Calculated properties

the reaction CH2CHCC* + O* → CHCHCC* + OH* on Rh(100) / optB88-vdW//rev-vdW-DF2 (remark: not checked against measurements) / reaction energy (each species adsorbed separately): -0.08 eV
the reaction CH3CH2C(O)CHCCCH* → CH2CH2C(O)CHCCCH* + H* on Ir(100) / r2SCAN+rVV10//rev-vdW-DF2 (remark: not checked against measurements) / reaction energy (each species adsorbed separately): -0.54 eV
Ru(10-10) with 6.5 Cl/nm² on the terrace, etch step *RuO3 + *Cl → RuO3Cl(g) (the Ru is an adatom, and takes Cl from the terrace), 0.92 nm^2 surface supercell / rev-vdW-DF2//r2SCAN+rVV10 (remark: not checked against measurements; its electronic state is in doubt; r2SCAN+rVV10's magnetism here may be an artefact; the open-shell product is less sure) / reaction energy (to the separated products): 5.13 eV / desorption energy of the gaseous product: 5.64 eV / desorption energy of the gaseous product (from its lowest adsorbed form found): 5.89 eV